Calculated properties

## Rh₄CoAl₅ (No. 123)
SevenNet-0 (machine-learned potential) results
lowest optical phonon at the zone centre (negative if imaginary): 58.62 cm⁻¹

## Ta2Zn3Al3 (Pmmm)
PET-OMat-S (machine-learned potential) results
lowest optical phonon at the zone centre (negative if imaginary): 96.07 cm⁻¹

## KAuTeSe₂ (No. 15)
r2SCAN results
lowest optical phonon at the zone centre (negative if imaginary): 26.77 cm⁻¹

## Pb₂BeSnTe₄ (No. 10)
SevenNet-l3i5 (machine-learned potential) results
lowest optical phonon at the zone centre (negative if imaginary): -220.4 cm⁻¹

## Mg3GeO (Pm-3m)
MACE-MPA-0 (machine-learned potential) results
lowest optical phonon at the zone centre (negative if imaginary): 128.6 cm⁻¹

## Ca₃Ag₂Sn (No. 123)
HISS results
lowest optical phonon at the zone centre (negative if imaginary): 61.09 cm⁻¹

## TaHfW₂ (No. 225)
PBEsol results
lowest optical phonon at the zone centre (negative if imaginary): 138.1 cm⁻¹

## Pt6Mn5Fe (C2/m)
MACE-MPA-0 (machine-learned potential) results
lowest optical phonon at the zone centre (negative if imaginary): 58.91 cm⁻¹

## Mg2ZnBN3 (P63/mmc)
PET-OMat-S (machine-learned potential) results
lowest optical phonon at the zone centre (negative if imaginary): 42.43 cm⁻¹

## ScPTe (P4/nmm)
PET-OMAD-S (machine-learned potential) results
lowest optical phonon at the zone centre (negative if imaginary): 37.59 cm⁻¹

## LiGa3As2Se2 (P-4m2)
MACE-MPA-0 (machine-learned potential) results
lowest optical phonon at the zone centre (negative if imaginary): 54.34 cm⁻¹

## Co₅B₂ (No. 65)
PBEsol results
lowest optical phonon at the zone centre (negative if imaginary): 133.9 cm⁻¹

## MnIr₂Zn (No. 123)
MACE-MPA-0 (machine-learned potential) results
remark: not the ground state
lowest optical phonon at the zone centre (negative if imaginary): 82.55 cm⁻¹

## Ti₃Ir (No. 71)
HSE06 results
lowest optical phonon at the zone centre (negative if imaginary): 154.6 cm⁻¹

## Cs₂U₂O₇ (No. 12)
PBEsol results
lowest optical phonon at the zone centre (negative if imaginary): 39.50 cm⁻¹
mean electronic relative permittivity: 4.071
long-wavelength refractive index (mean over directions): 2.018

## Ti₃Co₃IrAl (No. 20)
PET-OMat-S (machine-learned potential) results
lowest optical phonon at the zone centre (negative if imaginary): 120.5 cm⁻¹

## Cl (No. 64), at 3 gigapascals
vdW-DF-cx results
lowest optical phonon at the zone centre (negative if imaginary): 39.48 cm⁻¹

## Zr6IrSb2 (P-62m)
MACE-MPA-0 (machine-learned potential) results
lowest optical phonon at the zone centre (negative if imaginary): 71.94 cm⁻¹

## ScCuOS (No. 166)
PBEsol results
lowest optical phonon at the zone centre (negative if imaginary): 105.7 cm⁻¹

## Mo₄CuPt₂Ni (No. 38)
MACE-MPA-0 (machine-learned potential) results
lowest optical phonon at the zone centre (negative if imaginary): 65.93 cm⁻¹

## Sc₄IrCu₃ (No. 123)
HSE06 results
lowest optical phonon at the zone centre (negative if imaginary): 69.92 cm⁻¹

## Pt₄In₃Al (No. 139)
PBEsol results
lowest optical phonon at the zone centre (negative if imaginary): 29.76 cm⁻¹

## Hf₂RhCu₃Al₂ (No. 156)
PET-OMat-S (machine-learned potential) results
lowest optical phonon at the zone centre (negative if imaginary): 91.50 cm⁻¹

## Mo₃Cu (No. 223)
EAM (force field) results
lowest optical phonon at the zone centre (negative if imaginary): 141.7 cm⁻¹

## La4RuZn3 (Pmm2)
PBEsol results
lowest optical phonon at the zone centre (negative if imaginary): 19.82 cm⁻¹

## UWN₄ (No. 123), (001)-plane biaxial strain: +1%
SevenNet-l3i5 (machine-learned potential) results
lowest optical phonon at the zone centre (negative if imaginary): -219.2 cm⁻¹

## HfTaMo₂Ge₂ (No. 99)
PBEsol results
lowest optical phonon at the zone centre (negative if imaginary): 81.25 cm⁻¹

## C₄H₁₂Br₄FeP (No. 216), (001)-plane biaxial strain: -1%
HSE06+D3 results
lowest optical phonon at the zone centre (negative if imaginary): 37.89 cm⁻¹

## PbSrInSbO₆ (No. 216)
MACE-MPA-0 (machine-learned potential) results
lowest optical phonon at the zone centre (negative if imaginary): -178.7 cm⁻¹

## ZnSiN₂ (No. 160)
PBEsol results
lowest optical phonon at the zone centre (negative if imaginary): 164.4 cm⁻¹

## TaW₆Ru (No. 123)
HSE06 results
lowest optical phonon at the zone centre (negative if imaginary): 88.02 cm⁻¹

## C16H10ZnN4O2 (P-1)
r2SCAN+D3(BJ) results
remark: doubtful: it relaxed to a cell whose proportions differ from the given one's by over 8%
lowest optical phonon at the zone centre (negative if imaginary): -106.6 cm⁻¹
mean electronic relative permittivity: 3.302
long-wavelength refractive index (mean over directions): 1.817